GdAlO3 perovskite (Pnma) | DFT (r2SCAN) | shear modulus μ: 123 GPa | Young's modulus: 307 GPa [experiment: shear modulus = 120 GPa (perovskite, isotropic aggregate)]
GaPdNi (Pnma) | r²SCAN+rVV10 | shear modulus μ: 52 GPa | Young's modulus: 142 GPa
Ta$_{2}$ZrB$_{4}$ (Immm) | DFT (r2SCAN) | shear modulus μ: 230 GPa | Young's modulus: 540 GPa
Ti$_{2}$ScN$_{2}$ (C2/m) | DFT (r2SCAN) | shear modulus μ: 132 GPa | Young's modulus: 319 GPa
Na$_{2}$MgC$_{2}$O$_{6}$ (R-3) | r²SCAN+rVV10 | shear modulus μ: 43 GPa | Young's modulus: 110 GPa
Rh$_{4}$CaGe$_{6}$ (I-42m) | DFT (PBEsol) | shear modulus μ: 65 GPa | Young's modulus: 168 GPa
Ba$_{6}$SrZrB$_{6}$O$_{18}$ (R-3) | r²SCAN+rVV10 | shear modulus μ: 35 GPa | Young's modulus: 92 GPa
ScNbP (Pnma) | DFT (r2SCAN) | shear modulus μ: 96 GPa | Young's modulus: 236 GPa
In$_{3}$Ti$_{13}$ (P-6m2) | DFT (r2SCAN) | shear modulus μ: 45 GPa | Young's modulus: 119 GPa
La$_{4}$Sb$_{3}$Te (I4/mmm) | r²SCAN+rVV10 | shear modulus μ: 34 GPa | Young's modulus: 85 GPa
Al$_{5}$CuZr$_{2}$ (I4/mmm) | DFT (r2SCAN) | shear modulus μ: 87 GPa | Young's modulus: 209 GPa
Ba$_{6}$Ga$_{2}$O$_{10}$ (I4/m) | DFT (r2SCAN) | shear modulus μ: 25 GPa | Young's modulus: 67 GPa
AlMg$_{3}$Ca$_{2}$ (P6$_{3}$/mmc) | r²SCAN+rVV10 | shear modulus μ: 30 GPa | Young's modulus: 71 GPa
TiCoGa (P-62m) | DFT (r2SCAN) | shear modulus μ: 76 GPa | Young's modulus: 196 GPa
SrNi2Cd (Pmma) | DFT (r2SCAN) | shear modulus μ: 32 GPa | Young's modulus: 80 GPa
RhSc$_{3}$O$_{6}$ (R-3) | DFT (r2SCAN) | shear modulus μ: 73 GPa | Young's modulus: 193 GPa
Na6Hf2O7 (P-1) | r²SCAN+rVV10 | shear modulus μ: 56 GPa | Young's modulus: 139 GPa
Ni2TiGe (Fm-3m) | DFT (r2SCAN) | shear modulus μ: 32 GPa | Young's modulus: 90 GPa
PdP$_{2}$ (C2/c) | DFT (r2SCAN) | shear modulus μ: 66 GPa | Young's modulus: 167 GPa
MgCd8Zn23Te32 (P-42m) | r²SCAN+rVV10 | shear modulus μ: 21 GPa | Young's modulus: 54 GPa
WScO$_{4}$ (P-1) | r²SCAN+U | shear modulus μ: 75 GPa | Young's modulus: 199 GPa
CuCa$_{2}$Ge$_{2}$ (C2/m) | r²SCAN+rVV10 | shear modulus μ: 46 GPa | Young's modulus: 112 GPa
RhNb$_{5}$Ta$_{6}$ (Immm) | DFT (r2SCAN) | shear modulus μ: 56 GPa | Young's modulus: 155 GPa
La$_{2}$TeI$_{2}$ (R-3m) | r²SCAN+rVV10 | shear modulus μ: 9 GPa | Young's modulus: 25 GPa
Mo$_{7}$TiBa$_{24}$O$_{48}$ (P1) | DFT (r2SCAN) | shear modulus μ: 38 GPa | Young's modulus: 100 GPa
Sc$_{3}$BiS$_{6}$ (Pnma) | r²SCAN+rVV10 | shear modulus μ: 33 GPa | Young's modulus: 85 GPa
YBa$_{5}$O$_{6}$ (C2/m) | DFT (r2SCAN) | shear modulus μ: 42 GPa | Young's modulus: 107 GPa
CeHf3O8 (P-1) | DFT (r2SCAN) | shear modulus μ: 68 GPa | Young's modulus: 173 GPa
Ga$_{3}$Co$_{8}$Mn$_{4}$As (R-3m) | DFT (r2SCAN) | shear modulus μ: 103 GPa | Young's modulus: 263 GPa
BaAg2Ge2 (I4/mmm) | DFT (LDA) | shear modulus μ: 39 GPa | Young's modulus: 100 GPa
La$_{5}$Sb$_{4}$I (Immm) | r²SCAN+rVV10 | shear modulus μ: 30 GPa | Young's modulus: 76 GPa
NiNdP$_{2}$ (Pnma) | DFT (r2SCAN) | shear modulus μ: 53 GPa | Young's modulus: 137 GPa